Computed values

EtOH adsorbed on bare bixbyite Y2O3(111), 0.52 intact molecules per nm² / HSE06-D3//r2SCAN+rVV10 (remark: at best metastable, as a reacted form is lower in r2SCAN+rVV10) / adsorption energy (negative if bound): -1.34 eV
BH3 adsorbate on Mo(321) / rev-vdW-DF2 (remark: this method missed its lab check) / adsorption energy (negative if bound): -2.88 eV
Ru(CO)4 on the C2H5-modified RuAl(100) slab (aluminum termination, initial C2H5 surface density 3.7 per nm²), 1.07 nm² of surface per periodic cell / optB88-vdW//rev-vdW-DF2 (remark: the same calculation in rev-vdW-DF2 missed its lab check on clean surfaces; it may split as it lands) / adsorption energy (negative if bound): -2.31 eV / change in adsorption energy from the clean surface (positive if weaker): 0.79 eV
Hf(NEtMe)4 adsorbed on bare α-quartz SiO2(0001), closed by siloxane bridges, coverage 0.70 per nm², intact / HSE06-D3//r2SCAN+rVV10 (remark: not checked against measurements) / adsorption energy (negative if bound): -0.93 eV
RuOF adsorbed on Ru(0001) precovered with 7.9 O per nm², 1.02 nm² cell / RPBE//rev-vdW-DF2 (remark: the same calculation in rev-vdW-DF2 missed its lab check on clean surfaces) / adsorption energy (negative if bound): -2.68 eV / change in adsorption energy from the clean surface (positive if weaker): 1.25 eV
Ru(acac)3 adsorbed on amorphous Al2O3 with 7.2 OH per nm², 0.45 intact molecules per nm² / HSE06-D3//r2SCAN+rVV10 (remark: not checked against measurements; partly dissociated, with a bond stretched by over 18%; one small patch, and a learned potential made the glass; the surface is metastable, as it has a lower form; a bond of the surface opens) / adsorption energy (negative if bound): -2.03 eV
PH3 adsorbed on a free monolayer of MoS2, coverage 0.72 per nm², intact / RPA+rSE@PBEsol//r2SCAN+rVV10 (remark: not checked against measurements) / adsorption energy (negative if bound): -0.17 eV
CH2CNH* on the Ni-terminated δ-Ni2Si(100) surface (axes b < a < c) / r2SCAN+rVV10//rev-vdW-DF2 (remark: the same calculation in rev-vdW-DF2 missed its lab check) / adsorption energy (negative if bound): -2.29 eV / formation energy (against CH4(g), NH3(g) and H2(g)): 2.48 eV
enol-form Hacac on the clean Cu(111) surface, 1.14 intact molecules per nm² / vdW-DF2 (remark: the same calculation in r2SCAN+rVV10 missed its lab check) / adsorption energy (negative if bound): -0.52 eV
SiH2 adsorbed on bare monoclinic ZrO2(-111), coverage 0.75 per nm², intact / rev-vdW-DF2//r2SCAN+rVV10 (remark: not checked against measurements; a bond of the surface opens) / adsorption energy (negative if bound): -1.90 eV
H2O2 adsorbed on Si(100)-(2×1) with one NH2 and one H per dimer, all NH2 on the same side of the row, 0.85 intact molecules per nm² / HSE06-D3//r2SCAN+rVV10 (remark: not checked against measurements; at best metastable, as a reacted form is lower in r2SCAN+rVV10) / adsorption energy (negative if bound): -0.60 eV
atomic O adsorbed on 4H-SiC(000-1), with one H on each top C atom, coverage of 1.02 × 10¹⁴ cm⁻² / rev-vdW-DF2//r2SCAN+rVV10 (remark: not checked against measurements; at best metastable, as a reacted form is lower in r2SCAN+rVV10; a bond of the surface opens) / adsorption energy (negative if bound): -3.68 eV / adsorption energy (against half a free O2 molecule): -0.60 eV
BuSH adsorbed on bare β-Mo2N(001), 0.69 intact molecules per nm² / vdW-DF2 (remark: the same calculation in r2SCAN+rVV10 missed its lab check; the surface is metastable, as it has a lower form; at best metastable, as a reacted form is lower in r2SCAN+rVV10) / adsorption energy (negative if bound): -1.16 eV
1,2,4-triazole adsorbed on hydroxylated anatase TiO2(001), with 4.7 terminal OH per nm², coverage 0.78 per nm², intact / HSE06-D3//r2SCAN+rVV10 (remark: not checked against measurements; the real surface's reconstruction is left out) / adsorption energy (negative if bound): -1.12 eV
SiMe3(NHSiMe3) adsorbed on Ge(100)-(2×1), with one Cl on each dimer atom, 0.78 intact molecules per nm² / ωB97M-V//r2SCAN+rVV10 (remark: not checked against measurements) / adsorption energy (negative if bound): -0.53 eV
SiH3(NMe2) adsorbed on AlN(0001), with NH2 on three in four of the top Al atoms and NH3 on the rest, 1.00 intact molecules per nm² / rev-vdW-DF2//r2SCAN+rVV10 (remark: not checked against measurements; the slab has an unscreened polarization field) / adsorption energy (negative if bound): -0.46 eV
SiH4/a-HfO2, clean amorphous surface, 0.84 intact molecules per nm² / rev-vdW-DF2//r2SCAN+rVV10 (remark: not checked against measurements; one small patch, and a learned potential made the glass; at best metastable, as a reacted form is lower in r2SCAN+rVV10) / adsorption energy (negative if bound): -0.56 eV
SiH3(NiPr2) on clean Si0.5Ge0.5(100), p(2×2) reconstruction with asymmetric (buckled) dimers, 0.82 intact molecules per nm² / rev-vdW-DF2//r2SCAN+rVV10 (remark: the same calculation in r2SCAN+rVV10 missed its lab check; one random arrangement of the alloy) / adsorption energy (negative if bound): -0.96 eV
Al(N(CH3)2)2I adsorbed on Al/Sc-terminated Al3Sc(111) / optB88-vdW//rev-vdW-DF2 (remark: the same calculation in rev-vdW-DF2 missed its lab check; some starts fell apart, so it may be short-lived) / adsorption energy (negative if bound): -2.30 eV / formation energy (against Al(s), CH4(g), NH3(g), HI(g) and H2(g)): -0.31 eV
HI on Si-terminated tetragonal WSi2(112) / RPBE//rev-vdW-DF2 (remark: the same calculation in rev-vdW-DF2 missed its lab check; some starts fell apart, so it may be short-lived) / adsorption energy (negative if bound): 0.03 eV
MoO2Cl2 adsorbed on hydroxylated β-Ga2O3(010), with 5.8 terminal OH and 5.8 bridging OH per nm², coverage 0.73 per nm², intact / RPBE-D3//r2SCAN+rVV10 (remark: not checked against measurements) / adsorption energy (negative if bound): -1.26 eV
HF adsorbed on the clean C54 TiSi2(001) surface, 0.64 intact molecules per nm² / optB88-vdW (remark: not checked against measurements; the thin slab distorts; the surface is metastable, as it has a lower form) / adsorption energy (negative if bound): -0.71 eV
Cl2 on a free-standing graphene monolayer, 0.77 intact molecules per nm² / RPBE-D3//r2SCAN+rVV10 (remark: not checked against measurements) / adsorption energy (negative if bound): -0.20 eV
HfCl4 on the fluorinated (111) surface of bixbyite In2O3 carrying 3.4 bridging F atoms per nm², 0.56 intact molecules per nm² / r2SCAN+rVV10 (remark: not checked against measurements; a bond of the surface opens) / adsorption energy (negative if bound): -2.79 eV